Relaxed structures from a DFT study of the aqueous equilibrium [WO4]²⁻ + C2H4O3 ⇌ [WO2(C2H2O3)(OH)2]²⁻; ligand, in any protonation state: glycolate

They can include metastable forms and fragments. Learned potentials proposed many of the starting structures.

A dissolved species (2 C, 2 H, 6 O and 1 W atoms, charge -2, singlet), relaxed in B3LYP-D4 in a continuum of water:
11
pbc="F F F"
W 1.371 -0.669 -0.672
O 0.662 0.321 0.891
C -0.673 0.717 1.068
C -1.518 0.287 -0.125
O -0.855 -0.334 -1.027
O -2.735 0.539 -0.172
H -1.098 0.265 1.982
H -0.746 1.814 1.174
O 1.591 0.13 -2.241
O 1 -2.388 -0.906
O 3.002 -0.681 0.028

A dissolved species (2 C, 4 H, 7 O and 1 W atoms, charge -2, singlet), relaxed in B3LYP-D4 in a continuum of water:
14
pbc="F F F"
W 0.837 1.201 -0.252
O 0.299 -0.659 -0.851
C -0.637 -1.457 -0.193
C -1.197 -0.753 1.044
O -0.724 0.416 1.256
O -2.047 -1.32 1.758
H -1.49 -1.71 -0.853
H -0.193 -2.417 0.134
O -0.817 1.805 -1.197
O 1.982 1.494 -1.554
O 2.08 0.264 1
O 0.855 2.657 0.744
H -1.176 1.145 -1.808
H 2.229 -0.665 0.772

A dissolved species (2 C, 4 H, 7 O and 1 W atoms, charge -2, singlet), relaxed in B3LYP-D4 in a continuum of water:
14
pbc="F F F"
W 0.698 -1.277 -0.718
O 1.169 0.544 0.05
C 0.467 1.154 1.089
C -0.662 0.252 1.574
O -0.762 -0.851 0.922
O -1.402 0.586 2.514
H 1.126 1.37 1.952
H 0.021 2.118 0.775
O 1.708 -2.318 0.296
O 1.695 -0.986 -2.162
O -0.591 -2.373 -1.3
O -0.907 0.346 -1.844
H -0.74 1.265 -1.58
H -1.82 0.17 -1.566

A dissolved species (2 C, 4 H, 7 O and 1 W atoms, charge -2, singlet), relaxed in B3LYP-D4 in a continuum of water:
14
pbc="F F F"
W 0.912 -0.327 -0.918
O -0.495 1.063 -0.899
C -1.605 1.045 -0.047
C -1.539 -0.139 0.918
O -0.521 -0.9 0.751
O -2.424 -0.308 1.774
H -2.546 0.962 -0.624
H -1.665 1.975 0.547
O 1.767 0.633 0.701
O 0.049 -1.518 -1.907
O 2.039 -1.826 -0.25
O 1.946 0.511 -2.061
H 1.442 0.354 1.568
H 2.64 -1.524 0.448

A dissolved species (2 C, 4 H, 7 O and 1 W atoms, charge -2, singlet), relaxed in B3LYP-D4 in a continuum of water:
14
pbc="F F F"
W 0.584 0.584 1.148
O -0.065 0.985 -0.72
C -0.627 0.041 -1.58
C -0.635 -1.352 -0.946
O -0.153 -1.406 0.237
O -1.089 -2.325 -1.579
H -0.068 -0.02 -2.533
H -1.672 0.302 -1.837
O 0.956 -0.377 2.58
O -1.36 0.742 1.609
O 2.292 0.002 0.281
O 1.053 2.23 1.546
H -1.6 0.282 2.426
H 2.384 0.313 -0.632

A dissolved species (2 C, 4 H, 7 O and 1 W atoms, charge -2, singlet), relaxed in B3LYP-D4 in a continuum of water:
14
pbc="F F F"
W -1.423 0.593 -0.164
O -0.443 -1.174 0.016
C 0.837 -1.409 -0.486
C 1.345 -0.188 -1.245
O 2.453 -0.189 -1.809
O 0.532 0.806 -1.233
H 0.847 -2.272 -1.179
H 1.562 -1.634 0.32
O -2.572 0.154 1.122
O -2.332 0.318 -1.657
O -1.318 2.375 -0.049
O 0.251 0.892 1.737
H 0.277 0.108 2.308
H -0.018 1.619 2.32

A dissolved species with 12 outer waters (2 C, 26 H, 18 O and 1 W atoms, charge -2, singlet), relaxed in B3LYP-D4 in a continuum of water:
47
pbc="F F F"
W 1.208 -0.582 -0.034
O 1.165 -0.2 1.918
C 0.112 0.46 2.581
C -0.95 0.85 1.571
O -0.647 0.569 0.367
O -2.024 1.387 1.917
H -0.341 -0.197 3.344
H 0.476 1.37 3.089
O 1.549 0.664 -1.251
O 0.137 -1.826 -0.71
O 2.765 -1.423 0.14
O -0.006 -3.953 1.206
H -0.056 -3.256 0.52
H 0.923 -3.889 1.522
O -2.582 2.138 -2.436
H -2.453 1.364 -3.033
H -3.002 1.749 -1.637
O 2.705 -3.582 1.904
H 2.744 -3.037 2.717
H 2.79 -2.902 1.198
O 2.834 -1.401 3.704
H 2.201 -0.937 3.101
H 2.548 -1.184 4.603
O -2.532 1.806 4.598
H -2.05 1.109 5.068
H -2.33 1.644 3.646
O -2.503 -1.447 -1.47
H -1.581 -1.554 -1.141
H -2.885 -0.703 -0.957
O 0.042 2.862 -2.066
H 0.524 2.074 -1.727
H -0.907 2.587 -2.12
O 4.847 -0.623 1.823
H 4.363 -0.82 2.649
H 4.186 -0.861 1.136
O 0.722 2.714 -4.704
H 0.486 2.853 -3.749
H 1.444 3.337 -4.878
O -3.666 0.833 -0.214
H -3.166 1.096 0.598
H -4.605 0.886 0.018
O -2.13 -0.203 -3.874
H -2.285 -0.736 -3.05
H -2.846 -0.457 -4.476
O 1.714 0.148 -4.014
H 1.394 1.009 -4.358
H 1.67 0.262 -3.041

A dissolved species with 12 outer waters (2 C, 26 H, 18 O and 1 W atoms, charge -2, singlet), relaxed in B3LYP-D4 in a continuum of water:
47
pbc="F F F"
W 0.773 0.188 -0.142
O 0.42 1.621 1.147
C -0.854 2.106 1.487
C -1.906 1.364 0.681
O -1.432 0.441 -0.059
O -3.118 1.657 0.748
H -1.057 1.954 2.562
H -0.932 3.186 1.276
O 0.614 0.505 -1.878
O 0.412 -1.526 0.23
O 2.523 0.303 0.152
O -1.55 1.966 -3.01
H -2.384 1.635 -2.608
H -0.838 1.443 -2.588
O -3.924 3.657 2.463
H -3.646 2.938 1.846
H -4.891 3.646 2.433
O -3.349 -1.644 -2.335
H -4.117 -2.219 -2.464
H -2.816 -2.084 -1.626
O 1.065 0.018 4.111
H 1.869 -0.274 3.608
H 1.23 -0.253 5.026
O 3.187 -0.844 2.604
H 2.868 -1.747 2.376
H 3.048 -0.35 1.765
O 2.028 -3.205 1.649
H 1.455 -3.619 2.312
H 1.417 -2.644 1.109
O -1.85 -2.898 -0.406
H -2.342 -2.917 0.429
H -1.026 -2.39 -0.197
O -0.931 -1.471 2.833
H -0.261 -0.947 3.326
H -0.553 -1.534 1.935
O 2.833 0.878 -3.475
H 2.007 0.769 -2.948
H 3.517 1.073 -2.793
O 4.55 1.341 -1.313
H 5.29 0.716 -1.274
H 3.86 0.958 -0.714
O -3.979 1.017 -1.884
H -3.794 1.196 -0.937
H -3.792 0.055 -1.996
O 3.349 -1.692 -4.303
H 3.85 -1.619 -5.128
H 3.179 -0.756 -4.029

A dissolved species with 12 outer waters (2 C, 28 H, 19 O and 1 W atoms, charge -2, singlet), relaxed in B3LYP-D4 in a continuum of water:
50
pbc="F F F"
W 0.042 1.025 0.148
O 0.37 -1.009 -0.251
C -0.563 -1.984 0.13
C -1.601 -1.402 1.077
O -1.49 -0.162 1.331
O -2.507 -2.136 1.542
H -1.099 -2.39 -0.747
H -0.072 -2.835 0.635
O -1.352 0.904 -1.217
O 1.358 1.577 -0.877
O 1.15 0.648 1.771
O -0.64 2.469 0.888
H -1.272 0.271 -1.977
H 1.639 -0.189 1.766
O 0.29 5.017 0.201
H -0.074 4.13 0.412
H 1.104 5.071 0.753
O -3.463 -3.991 -0.232
H -2.792 -4.672 -0.391
H -3.072 -3.405 0.461
O -4.751 -0.568 1.668
H -5.527 -1.144 1.601
H -3.981 -1.184 1.738
O -1.373 -0.815 -3.332
H -2.081 -1.41 -2.989
H -0.519 -1.288 -3.216
O 2.825 -1.711 0.582
H 2.977 -2.659 0.456
H 1.914 -1.537 0.227
O -4.038 0.302 -0.917
H -3.091 0.575 -0.892
H -4.276 0.057 0.005
O 3.082 2.487 2.422
H 3.858 2.228 1.871
H 2.368 1.847 2.178
O 5.232 1.831 0.797
H 5.865 1.24 1.232
H 4.771 1.264 0.123
O 2.593 5.068 1.777
H 2.748 4.118 2.031
H 2.44 5.529 2.615
O 1.189 -1.688 -2.735
H 0.972 -1.424 -1.803
H 1.401 -2.631 -2.683
O -3.611 -2.073 -2.286
H -3.531 -2.778 -1.605
H -3.83 -1.255 -1.776
O 3.835 0.338 -0.993
H 3.609 -0.471 -0.48
H 2.976 0.817 -1.037

A dissolved species with 12 outer waters (2 C, 28 H, 19 O and 1 W atoms, charge -2, singlet), relaxed in B3LYP-D4 in a continuum of water:
50
pbc="F F F"
W -0.594 -0.451 -0.04
O -1.055 -2.356 -0.406
C -1.797 -3.167 0.452
C -2.408 -2.326 1.568
O -2.05 -1.1 1.572
O -3.19 -2.839 2.394
H -2.609 -3.687 -0.088
H -1.164 -3.945 0.921
O -2.263 -0.039 -1.025
O 0.507 -0.211 -1.415
O 0.759 -1.181 1.22
O -0.57 1.093 0.836
H -2.336 0.894 -1.342
H 1.117 -2.072 0.995
O 1.914 -3.566 0.366
H 2.773 -3.713 0.789
H 2.126 -3.157 -0.513
O -4.341 -1.095 4.168
H -4.999 -1.627 4.639
H -3.917 -1.726 3.533
O 0.689 2.27 2.957
H 0.752 3.209 2.726
H 0.151 1.871 2.231
O 2.696 0.599 1.901
H 2.15 1.277 2.355
H 2.033 -0.111 1.693
O -2.251 2.525 -2.108
H -1.48 2.285 -2.674
H -1.827 3.042 -1.386
O 1.65 3.552 -1.651
H 2.287 4.253 -1.855
H 2.175 2.803 -1.271
O -0.679 3.691 -0.096
H 0.151 3.754 -0.617
H -0.634 2.793 0.303
O 2.783 1.244 -0.754
H 2.811 1.111 0.23
H 1.986 0.732 -1.028
O 4.565 -0.626 -1.712
H 5.131 -0.908 -0.978
H 4.01 0.104 -1.34
O 2.314 -2.264 -2.007
H 1.627 -1.573 -1.874
H 3.16 -1.766 -1.932
O -4.694 -1.132 -0.532
H -4.822 -1.071 0.425
H -3.799 -0.733 -0.688
O 0.169 1.803 -3.325
H 0.288 1.034 -2.724
H 0.704 2.505 -2.896
